First-principles data

Task: estimate the r²SCAN+rVV10 result for K3LaBi2S6 (space group C2/m).
Answer: electron effective mass m* 0.87 m0